Compound  Space group  Case  Functional  Remark  Result
Si-substituted GaN (P63mc, Ga-site dopant fraction 6.25%, dopant concentration 2.7×10²¹ cm⁻³)  -  periodic charge-neutral doping, pristine r2SCAN lattice constants, SOC not included  LAK on r²SCAN geometries  not checked against measurements; the Fermi level is uncertain  E_F − E_CBM 1.799 eV
silicon carbide  P63mc  C PKA, 4H polytype, PKA on one of the inequivalent sites with 4 Si nearest neighbors, 192-atom supercell at 0 K, recoil along [0.59 -1 0.41 -0.04], 34° from the direction to a bonded neighbor, impact parameter 0.4 Å with the C atom 3.0 Å ahead, single trajectory at a PKA energy of 29.7 eV  r²SCAN molecular dynamics  -  potential energy relative to the perfect crystal at 23.71 fs 18.62 eV; potential energy relative to the perfect crystal at 36.92 fs 24.09 eV; potential energy relative to the perfect crystal at 53.53 fs 22.96 eV; potential energy relative to the perfect crystal at 81.2 fs 20.82 eV; potential energy relative to the perfect crystal at 122.01 fs 20.80 eV; potential energy relative to the perfect crystal at 180.84 fs 20.07 eV
monoclinic hafnium oxide  P21/c  F at the O position paired with F at the O position (F(O)–F(O)), lowest-energy configuration for each charge state  hybrid DFT (HSE06)  the pair may not be bound; not checked against measurements  charge-state transition level (2+/0) referenced to the VBM 5.23 eV; pressure derivative of the (+2/0) level position above the valence-band maximum -12 meV/GPa; pressure coefficient of the (+2/0) transition level relative to the conduction band, as depth below the CBM 12 meV/GPa
RuSn2  I4/mcm  r2SCAN structure  r²SCAN + Boltzmann transport with a constant mean free path  this method missed its lab check  apparent Hall density at T = 295 K based on the magnitude of the average R_H 3.95 ×10²² cm⁻³; ratio of Hall mobility to mean free path (in nm) at 295 K 1.44 cm²/Vs
D023 zirconium trialuminide  I4/mmm  D0_23 structure  LAK  not checked against measurements  A_FS (sum of spin-up and spin-down) 15.9 Å⁻²; average Fermi velocity 8.00 ×10⁵ m/s; N(E_F) 0.232 states/(eV atom)
Si-O bond breaking by acid hydrolysis (H3O⁺, aqueous) in the Si(OSiH3)(OH)2-OSiH3 cluster model of SiO2  -  associative alternative to the lowest reaction path identified, at 1 M etchant with 3 more explicit waters  ωB97M-V/C-PCM//B3LYP-D4  this method missed its lab check; probably too high, as the hydronium must stay beside the bond  ΔG‡(25 °C, largest rise from reactants or any earlier minimum) 91.4 kJ/mol
pentamagnesium digallide  Ibam  r2SCAN-optimized geometry with lattice parameters c < a < b  LAK + Boltzmann transport with a constant mean free path  not checked against measurements  three-axis average of the transverse orbital MR at a field-mean free path product of 100 T nm 4.3 %; three-axis average of the transverse orbital MR at a field-mean free path product of 1000 T nm 74 %; orbital Δρ_∥/ρ_0 averaged over three axes at Bℓ = 100 T·nm 2.2 %; orbital Δρ_∥/ρ_0 averaged over three axes at Bℓ = 1000 T·nm 28 %
SrAu3Al2  Pnma  r2SCAN structure, axes b < c < a  hybrid DFT (HSE06)  -  average Fermi velocity 5.69 ×10⁵ m/s
H loss from cyclic CH2CH2CH2CHCH* to cyclic CH2CH2CHCHCH* and adsorbed H on Si-terminated TaSi2(10-12)  -  -  r²SCAN+rVV10//rev-vdW-DF2  the same calculation in rev-vdW-DF2 missed its lab check  E_TS − E_IS, with the adsorbed reactant as initial state 0.69 eV; transition-state energy referenced to the vapor-phase reactant -0.55 eV
gas-phase ion-pair formation e⁻ + FeCpCl → FeCp⁺ + Cl⁻ + e⁻  -  -  PBE0-D3(BJ)//ωB97X-D3(BJ)  not checked against measurements  0 K thermochemical limit for the reaction 7.83 eV
reaction Pt(CH3)(Cp)* → Pt(Cp)* + CH3* on Si-terminated PtSi(011) (axes b < a < c)  -  -  rev-vdW-DF2  the saddle is mainly another motion than the bond's breaking  r(Pt···C) of the scissile bond in the transition structure 2.19 Å; magnitude of the imaginary vibrational wavenumber at the saddle point, slab kept rigid 21 1/cm; net charge on the adsorbate at the saddle point (Bader partitioning) -1.44 e; zero-point vibrational energy correction to the forward reaction barrier -0.05 eV
MoP  P-6m2  free-standing 1.12 nm thick (10-10) film, 8 atomic layers, unlike faces with the top one P-terminated, with 9.7 Cl atoms/nm² adsorbed in an ordered layer on the top face  DFT (r2SCAN)  -  Fermi-level DOS normalized per conductor atom 0.538 states/(eV atom)
a Si dangling bond (backed by one Ge, one O and one Si) near the interface of HfO2/SiO2 on Si0.75Ge0.25(001) strained to Si  -  0.6 Å into the Si0.75Ge0.25 from interface 1, the upper (001) face of Si0.75Ge0.25 against SiO2, total charge 0, reaction: Si-H + H′2 → Si-H′ + HH′  r²SCAN+rVV10  one path at one site in one model; the same calculation in HSE06 missed its lab check  energy of the final state relative to the initial state -0.35 eV
Sr3Al2Sn2  Immm  relaxed using the r2SCAN functional, a the shortest axis and c the longest  r²SCAN + Boltzmann transport with a constant relaxation time  this method missed its lab check on Hall coefficients for a constant mean free path; a component's sign depends on the scattering that is assumed; so anisotropic that a polycrystal's value can lie far from the mean  ordinary R_H at 295 K (H ∥ a, low-field limit, negative if electron-like) 3.12 ×10⁻¹⁰ m³/C; low-field Hall coefficient R_0 for H ∥ b at T = 295 K 0.753 ×10⁻¹⁰ m³/C; 295 K low-field ordinary Hall coefficient (B along c, electrons negative, holes positive) 5.81 ×10⁻¹⁰ m³/C; orientation-averaged normal Hall coefficient at 295 K (low field, negative for n-type conduction) 3.23 ×10⁻¹⁰ m³/C
[Ru(H2O)6]²⁺(aq) ⇌ [Ru(OH)(H2O)5]⁺(aq) + H⁺(aq)  -  -  ωB97M-V/SMD//B3LYP-D4 with 12 explicit outer waters plus a DLPNO-CCSD(T) correction found without them  the same calculation in ωB97M-V/SMD missed its lab check; the method's mean absolute error on like measurements is 1.9 log units; a structure keeps a stray imaginary mode  pKa value at 25 °C 8.4
H⁻ + HNC⁺ ion-pair channel of gas-phase HCNH under electron impact  -  parent molecule: iminomethyl radical  PBE0-D3(BJ)//ωB97X-D3(BJ)  not checked against measurements  0 K thermochemical limit for the reaction 12.94 eV